Simulation summary

At the rev-vdW-DF2 level, MoOBr3 adsorbed on Mo(110) shows a nearest-neighbour distance from adsorbate Mo to surface Mo of 2.45 Å, a minimum adsorbate–surface Br–Mo distance of 2.78 Å, a minimum adsorbate–surface O–Mo distance of 2.10 Å, a maximum Mo–Br bond distance in the adsorbate of 2.77 Å and an internal Mo-O bond length of the adsorbate of 2.15 Å.